First-principles data

| formula | space group | theory | remark | formation enthalpy [eV per atom] |
|---|---|---|---|---|
| Al3B5N8 | Pmm2 | rev-vdW-DF2 | - | -0.96 |
| hexagonal RuCo2Ni intermetallic | P-6m2 | WC | doubtful: it includes the strain energy of another functional's geometry | 0.13 |
| orthorhombic Pb2TiSnO6 (lead titanium tin oxide) | Pmm2 | r²SCAN | doubtful: it includes the strain energy of another functional's geometry | -2.12 |
| trigonal VNbCN | P3m1 | SevenNet-0 (machine-learned potential) | - | -0.55 |
| rhombohedral BaAg4PSb | R3m | PBEsol | - | -0.30 |
| trigonal AuBiTe2 (gold bismuth telluride) | P3m1 | SevenNet-0 (machine-learned potential) | - | -0.15 |
| monoclinic NaLaZrTiO6 | P2/m | MACE-MPA-0 (machine-learned potential) | - | -3.19 |
| rhombohedral Co3PtSi4 (cobalt platinum silicide) | R3 | LAK | doubtful: it includes the strain energy of another functional's geometry | -0.21 |
| MgGeSi2N4 | I-4 | PET-OMat-S (machine-learned potential) | - | -0.69 |
| tetragonal BiSe3 (bismuth selenide) | P4/mmm | PBE | - | 0.17 |
| orthorhombic HfSnZr2O6Te2 | Fmm2 | r²SCAN | - | -2.47 |
| tetragonal LaIn2Sn intermetallic | P4/mmm | PBEsol | doubtful: it includes the strain energy of another functional's geometry | -0.57 |